DFT results

| crystal | symmetry | method | remark | mixing enthalpy with respect to Pm-3m In4Se3S and Pm-3m Zn4Se3S [meV/atom] |
|---|---|---|---|---|
| cubic In3SSe3Zn | No. 221 | GGA-PBEsol | doubtful: the cell and its end members may not have kept one structure | 3.225 |